Formula & Space group & Method & Computed VBM–CBM gap [eV] \\
\hline
AgH$_7$C$_5$O$_2$ & P2$_1$/c & an optimally tuned hybrid with spin-orbit coupling & 5.33 \\